{"compound": "GaBAs₂", "space_group": "P3m1", "system": "(112̄0)-oriented surface, 7.3 Å film", "method": "PBEsol+D3(BJ)", "remark": "doubtful: it includes the strain energy of another functional's geometry", "surface energy σ [J/m^2]": 0.81}
{"compound": "MgPtGa₃", "space_group": "I4mm", "system": "Li substituting for Mg, 20% Li", "method": "PBEsol", "electronic density of states near the Fermi level (within about 0.4 eV) [states/eV per atom]": 0.365}
{"compound": "BaCuGe₃", "space_group": "I4mm", "method": "r2SCAN", "a-axis lattice constant [angstrom]": 4.550, "unit-cell edge length c [angstrom]": 10.23}
{"compound": "AgCuAl₂Se₄", "space_group": "I4̄2m", "system": "(100)-oriented surface, 14.0 Å film", "method": "LDA", "conduction band minimum below the vacuum level [eV]": 5.26}